Computed values

DFT (PBEsol) predicts that TmZnSn (space group P63/mmc, hexagonal) (on the lattice of TmZnAl) has a density of states within about 0.2 eV of the Fermi level of 2.825 states/eV per atom, a spin polarisation near the Fermi level of -89.42 % and a largest spin moment on one atom of 1.300 μB. DFT (r2SCAN) gives CsIn2P (space group I41/amd) a density of states within about 0.2 eV of the Fermi level of 0.665 states/eV per atom. DFT (r2SCAN) predicts that Pt2ZnGe2 (space group P-3m1, trigonal) (at 8 GPa) has a density of states within about 0.2 eV of the Fermi level of 0.368 states/eV per atom. DFT (r2SCAN) predicts that Au2In2Sb (space group P-3m1, trigonal) (+1% biaxial strain in the (0001) plane) (remark: doubtful) has a density of states within about 0.2 eV of the Fermi level of 0.374 states/eV per atom.